1. Zr6CuAs2 (P-62m, no. 189), (10-10) surface plane, 12.8 Å thick film: PBEsol electronic density of states near the Fermi level (within about 0.2 eV) 1.036 states/eV per atom